DFT results

crystal & symmetry & system & method & remark & result & lab value \\
\hline
monoclinic ZnBe$_{2}$Te$_{3}$ & Cc & (010) face & DFT (r2SCAN) & on (010), next to Te and Zn & r2SCAN activation energy for H$_{2}$ dissociation from the gas phase 1.209 eV; r2SCAN dissociative adsorption energy of H$_{2}$ (adjacent fragments) 1.09 eV; transition-state energy E$_{TS}$ for dissociative adsorption of H$_{2}$ (r²SCAN) 1.21 eV & - \\
triclinic Mg$_{8}$Cd$_{7}$SnO$_{16}$ & P-1 & - & r2SCANh & - & calculated band gap 1.67 eV & - \\
tetragonal Mg$_{3}$ZnGa$_{8}$Sn$_{4}$N$_{16}$ & I-4m2 & (102) face & DFT (r2SCAN) & may be polar & surface formation energy 2.39 J/m2 & - \\
UTiC2 & R-3m & (10-14) surface & DFT (r2SCAN) & - & electron work function 2.64 eV & - \\
SmAgZnP₂ & P2/m & - & hybrid DFT (HSE06) & 4f moments left out & total magnetic moment per atom 0.00 μB per atom & - \\
orthorhombic PbCu$_{2}$S$_{2}$ & Pnma & (001) face & r2SCAN+rVV10 & - & ionization energy 4.07 eV & - \\
CuPt-ordered GaAlAs$_{2}$ & R3m & (11-20) face & RPBE & on (11−20), next to Al and As & RPBE energy barrier for dissociative chemisorption of H$_{2}$(g) 0.99 eV; transition-state energy E$_{TS}$ for dissociative adsorption of H$_{2}$ with the RPBE functional 0.99 eV; E$_{ads}$(dissociated H$_{2}$, adjacent fragments, RPBE) 0.00 eV & - \\
monoclinic CdSn$_{7}$Nb$_{8}$O$_{28}$ & C2 & - & r2SCANh & - & mean atomic volume 14.2 Å³/atom & - \\
orthorhombic Mg$_{2}$InSbN$_{4}$ & Pmn2$_{1}$ & - & r2SCANh & - & mean atomic volume 13.8 Å³/atom & - \\
Cu & Fm-3m & (111) surface & the study of adsorption in HSE06+D4 (starting from r2SCAN+rVV10's structures) & - & ΔE_H* (HSE06+D4) -0.35 eV; ΔE_Cl* (HSE06+D4) -1.36 eV; E$_{ads}$(H) − E$_{ads}$(Cl) (HSE06+D4) 1.01 eV & - \\
RbCu2TaTe4 & Ama2 & - & r2SCAN+rVV10 & - & static relative permittivity ε$_{r}$ screening a point charge 9.5 & - \\
orthorhombic Ho$_{2}$Ni$_{2}$Pb & Cmmm & - & DFT (r2SCAN) & 4f levels left out & calculated band gap 0.00 eV & - \\
triclinic HgS$_{2}$O$_{7}$ & P-1 & - & DFT (r2SCAN) & - & G 8 GPa; Young's modulus of elasticity 20 GPa & - \\
hexagonal Sc$_{3}$GaN$_{2}$ & P6$_{3}$/mmc & - & r2SCAN+rVV10 & - & mean atomic volume 14.2 Å³/atom & - \\
GaSb & - & - & r2SCAN+rVV10 & - & D$_{calc}$ 5.59 g/cm3; decomposition energy (negative if stable) -206 meV atom⁻¹; energy of cohesion 3.12 eV per atom & density 5.6137 g/cm³ (single crystal, 298 K), cohesive energy 139 kcal/mol (four-coordinate structure) \\
orthorhombic Ta$_{8}$N$_{13}$ & Pmm2 & nonmagnetic calculation & DFT (r2SCAN) & - & D$_{calc}$ 9.92 g/cm3; energy of cohesion 7.23 eV per atom; DOS(E$_{F}$) 0.11 per eV per atom & - \\
rhombohedral Ga$_{3}$VO$_{7}$ & R3m & - & hybrid DFT (HSE06) & - & calculated band gap 5.00 eV & - \\
orthorhombic Nb$_{3}$GaC & Cmcm & (130) face & the study of adsorption in HSE06 (starting from r2SCAN's structures) & - & DFT-HSE06 adsorption energy of atomic hydrogen -1.48 eV; DFT-HSE06 adsorption energy of atomic chlorine -2.62 eV; hydrogen adsorption energy minus chlorine adsorption energy with the HSE06 hybrid functional 1.14 eV & - \\
orthorhombic HfRuSi & Ima2 & (231) face & the study of adsorption in HSE06+D4 (starting from r2SCAN's structures) & - & ΔE_H* (HSE06+D4) -1.36 eV & - \\
monoclinic TlV$_{3}$O$_{8}$ & P2$_{1}$/m & - & DFT (r2SCAN) & - & D$_{calc}$ 4.92 g/cm3; decomposition energy (negative if stable) -4 meV atom⁻¹; energy of cohesion 5.57 eV per atom & - \\
CeCo2Si2 & I4/mmm & (105) surface & DFT (r2SCAN) & - & surface formation energy 1.68 J/m2 & - \\
trigonal AlGeO$_{3}$ & P-31m & ion: Cu, by: interstitial, directions: 1 & a search for hops corrected in HSE06 (with a learned potential, which alone relaxed some or all structures) & - & copper interstitial migration energy along the most favorable pathway (HSE06) 0.145 eV & - \\
tetragonal Li$_{2}$BaBi$_{2}$ & I4/mmm & - & DFT (r2SCAN) & - & total magnetic moment per atom 0.00 μB per atom & - \\
monoclinic Ba$_{6}$La$_{2}$In$_{4}$O$_{15}$ & Cc & - & r2SCAN, of the electrons alone, at long wavelengths & - & birefringence magnitude 0.024; refractive index 2.019 & - \\